Computed values

In5GaP4As2 (P-4m2), sulfur at the phosphorus position (next to 4 In), 1 in 8
functional: PBEsol
substitution energy: 0.04 eV

alpha-quartz GeO2 (P3121), Pd substituting for Ge, 1 in 9
functional: TASK
calculated gap between filled and empty levels: 0.887 eV